Simulation summary

C on O's site with added F near the interface of amorphous SiO2 on amorphous InGaZnO4 (model 2), 2.0 Å into the amorphous InGaZnO4 from interface 1 by r2SCAN (remark: one site in one model; includes a wider rearrangement of the stack; an unsure charge correction; not checked against measurements) → binding energy (positive if bound) relative to interstitial F 7.0 Å into the amorphous InGaZnO4, Fermi level at the VBM of amorphous InGaZnO4 -0.23 eV, F dissociation energy to interstitial F 7.0 Å into a-InGaZnO4, EF at mid-gap of a-InGaZnO4 0.32 eV, F binding energy relative to interstitial F 7.0 Å into a-InGaZnO4, positive if bound, EF at the CBM of a-InGaZnO4 0.32 eV